compound & space group & method & result \\
\hline
KCrCl2F & P4/mmm & r2SCAN+U & interband ε2 (3 eV) 0.02; interband ε2 (5 eV) 0.39 \\
Ag2Au8Ga & C2/m & r²SCAN & interband ε2 (3 eV) 7.6; interband ε2 (5 eV) 4.5 \\
SnLaCa$_2$ & P4/mmm & r²SCAN & interband ε2 (0.5 eV) 20; interband ε2 (0.75 eV) 26; interband ε2 (1 eV) 18; interband ε2 (1.25 eV) 18; interband ε2 (1.5 eV) 14; interband ε2 (2 eV) 15 \\
Zr2Ni3Si5 & Ibam & r²SCAN & interband ε2 (0.5 eV) 67; interband ε2 (0.75 eV) 52; interband ε2 (1 eV) 41; interband ε2 (1.25 eV) 32; interband ε2 (1.5 eV) 26; interband ε2 (2 eV) 21 \\
Ga$_2$InTe$_4$ & I$\bar{4}$2m & r2SCAN+rVV10 & interband ε2 (3 eV) 9.4; interband ε2 (5 eV) 11 \\
Sn$_3$MoNb$_{12}$ & Pmmm & r²SCAN & interband ε2 (3 eV) 19; interband ε2 (5 eV) 11 \\
CuRhSrSb$_2$ & P4/nmm & r²SCAN & interband ε2 (0.5 eV) 50; interband ε2 (0.75 eV) 32; interband ε2 (1 eV) 24; interband ε2 (1.25 eV) 13; interband ε2 (1.5 eV) 12; interband ε2 (2 eV) 7.3 \\
PdRhGe$_2$ & Pmc2$_1$ & r²SCAN & interband ε2 (3 eV) 16; interband ε2 (5 eV) 12 \\
RhRuSrSb$_2$ & I$\bar{4}$m2 & r²SCAN & interband ε2 (3 eV) 8.6; interband ε2 (5 eV) 6.5 \\
ordered Hf$_{0.5}$Ti$_{0.5}$Mo$_2$ & F$\bar{4}$3m & r²SCAN & interband ε2 (3 eV) 26; interband ε2 (5 eV) 12 \\
Rh$_5$Sc$_2$B$_2$As & P4/mbm & r²SCAN & interband ε2 (0.5 eV) 32; interband ε2 (0.75 eV) 33; interband ε2 (1 eV) 25; interband ε2 (1.25 eV) 23; interband ε2 (1.5 eV) 23; interband ε2 (2 eV) 21 \\
Al$_2$Au$_4$CuLa & R$\bar{3}$m & r²SCAN & interband ε2 (3 eV) 8.2; interband ε2 (5 eV) 5.8 \\
ScPTe & Pnma & r²SCAN & interband ε2 (3 eV) 21; interband ε2 (5 eV) 12 \\
Mo$_5$Ti$_2$ & R$\bar{3}$m & r²SCAN & interband ε2 (0.5 eV) 105; interband ε2 (0.75 eV) 68; interband ε2 (1 eV) 51; interband ε2 (1.25 eV) 51; interband ε2 (1.5 eV) 41; interband ε2 (2 eV) 30 \\
Pd$_3$RhCa$_2$Sb$_4$ & P$\bar{4}$m2 & r²SCAN & interband ε2 (3 eV) 8.2; interband ε2 (5 eV) 7.6 \\
ordered Hf$_{0.5}$Zr$_{0.5}$PdCuGa & P$\bar{4}$m2 & r²SCAN & interband ε2 (3 eV) 12; interband ε2 (5 eV) 14 \\